amorphous InGaZnO4 of low density (4.75 g/cm³), mean spectrum of 8 random O atoms, defect-free, quenched sample 2, 1 eV broadening, energy scale calibrated to ZnO's measured peak; r²SCAN with a full core hole (remark: not checked against measurements; a learned potential made the glass); height of the only peak in the O K-edge absorption cross-section: 0.94 Mb